Calculated properties

AlGaN2 [P-4m2], neutral nitrogen monovacancy (next to 2 Al and 2 Ga), 32-atom supercell, referenced to the pure elements by PBEsol+D3 (remark: doubtful: it includes the strain energy of another functional's geometry) -> formation energy E_f 5.09 eV
WMoCuAl5 [P4/mmm], neutral antisite copper on the molybdenum sublattice, 32-atom supercell by DFT (PBE) -> mean density of states in a window of roughly ±0.4 eV centred on E_F 0.275 states/eV per atom
Zr4PtZn(100) surface [C2/m], thickness t = 5.4 Å by DFT (PBE) (remark: doubtful: the cell's symmetry or starting geometry may have kept it from a lower structure) -> work function 2.83 eV
GaAl4Sb5 [Imm2], (100) surface, 8.7 Å film by SCAN -> E_vac − E_VBM 5.00 eV
Sn4S5Te3 [R3m] by PET-OMat-S (machine-learned potential) -> heat of formation -0.26 eV per atom
Na3Sn [I4/mmm], bismuth-on-tin substitution, 1 of 8 replaced by DFT (r2SCAN) -> substitution energy E_sub -0.91 eV
HfPtS4 [P2/m], sheet, 3 layers by DFT-LDA (remark: doubtful: the cells may differ in a second way, such as a distortion that only some of them made, so their differences needn't come from the stated change) -> E_vac − E_VBM 6.21 eV
GeF2 [P41212] by DFT (PBE) -> heat of formation -2.09 eV per atom [expt.: GeF2 (P212121): formation enthalpy = -157.35 kcal/mol (298 K)]